First-principles data

HSE06-D3(BJ)//r2SCAN+rVV10 gives the reaction CH3O3S* + H2 → MeSO3H + H* at a full inhibitor layer of methanesulfonic acid (bound by MeSO3H + OH* → CH3SO3* + H2O; 3.6 per nm²) on amorphous Al2O3 with 7.2 OH per nm² (1.11 nm² cell) (remark: r2SCAN+rVV10 missed its lab check on layers' densities and losses; a lower path may exist; one patch of a glass that a learned potential made; the reference surface relaxed to a lower form; the slab has a lower form) a surface reaction barrier starting from the adsorbed state of 2.18 eV and a transition-state energy relative to the separated reactants of 2.08 eV.
HSE06-D3(BJ)//r2SCAN+rVV10 with a CCSD(T) cluster correction gives the etch step (*O)SiF3 + HCl(g) + H2O(g) → *OH + H2O(g) + SiClF3(g) (HCl breaking the last Si-O back bond, with H2O as the proton's relay; once the site has reacted with 1 HF) on OH-terminated α-quartz SiO2(0001) (geminal silanols, 9.7 OH/nm²) (1.44 nm² supercell) (remark: r2SCAN+rVV10 missed its lab check on barriers; a proton is already shared or passed in the adsorbed state) an E_act (adsorbed reactants → TS) of 1.35 eV.
r2SCAN+rVV10 predicts that the reaction Ta(NtBu)(NMe2)3 → TaC10H27N4* (in which the surface's N-Si bond parts; Ta(NtBu)(NMe2)3 = (tert-butylimido)tris(dimethylamido)tantalum) on amorphous Si3N4 with 4.3×10¹⁴ cm⁻² NH2 and 4.3×10¹⁴ cm⁻² NH (1.16 nm² surface unit cell) (remark: this method missed its lab check on barriers; crowded by its periodic images; its edge-sharing tetrahedra may be unusually reactive; one patch of a glass that a learned potential made; the slab has a lower form) has a surface reaction barrier starting from the adsorbed state of 1.24 eV.
HSE06-D3(BJ)//r2SCAN+rVV10 gives the etch step (*Ge)GeBr3 → *GeBr + GeBr2(g) (GeBr2 leaving; once the site has reacted with 2 Br2) on germanium (100) surface in the 2×1 reconstruction with one bromine atom at each end of every dimer (1.28 nm² supercell) (remark: r2SCAN+rVV10 missed its lab check on barriers; includes the strain of a crowded layer) an E_a of 0.35 eV.
r2SCAN+rVV10 predicts that the reaction GeH4(g) + H* → GeH3* + H2(g) (exchange with a surface group; the two bonds swap partners) at a surface Si atom on H-covered Si(001)-2×1, strained by +3.0% in its plane (2.51 nm² cell) (remark: not checked against measurements; a lower path may exist) has a barrier height referenced to the adsorbed state of 2.55 eV, a transition-state energy relative to the separated reactants of 2.34 eV, an E_b,rev referenced to the adsorbed products of 2.62 eV and an overall energy barrier including desorption (largest rise from any state to a later one) of 2.55 eV.
HSE06-D3(BJ)//r2SCAN+rVV10 predicts that the reaction O-H* + Ti(NMe2)4 → O-Ti(NMe2)3* + HNMe2 (Ti(NMe2)4 = tetrakis(dimethylamido)titanium) on amorphous HfO2 film surface with an areal OH density of 6.7/nm² (1.19 nm² surface unit cell) (remark: r2SCAN+rVV10 missed its lab check on barriers; includes a rearrangement of the surface; one patch of a glass that a learned potential made; other bonds change too) has a surface reaction barrier starting from the adsorbed state of 0.15 eV.
RPBE//r2SCAN+rVV10 gives the reaction Mo(NMe2)4 → Mo(NMe2)3* + NMe2* (Mo(NMe2)4 = tetrakis(dimethylamido)molybdenum) on bare Ru(0001) (1.01 nm² cell) (remark: r2SCAN+rVV10 missed its lab check on barriers; a structure isn't fully relaxed; crowded by its periodic images; the path was followed in a higher electronic state) a surface reaction barrier starting from the adsorbed state of 0.38 eV and a transition-state energy relative to the separated reactants of 0.41 eV.
rev-vdW-DF2//r2SCAN+rVV10 gives the reaction (O)2GaMe* + H2O → (O)2Ga(OH)* + CH4 (co-reactant's ligand exchange; following O-H* + GaMe3 → O-GaMe2* + CH4 and then O-H* + O-GaMe2* → (O)2GaMe* + CH4; the grafted Ga is bonded to two O and two OH of the surface) on hydroxylated β-Ga2O3(010), with 5.8 terminal OH and 5.8 bridging OH per nm² (1.37 nm² cell) (remark: r2SCAN+rVV10 missed its lab check on barriers; a higher saddle may lie on the way; a lower path may exist; the barrier may be largely the molecule's release from another site) a barrier height referenced to the adsorbed state of 1.48 eV, a transition-state energy relative to the separated reactants of 0.48 eV and an E_b,rev referenced to the adsorbed products of 1.08 eV.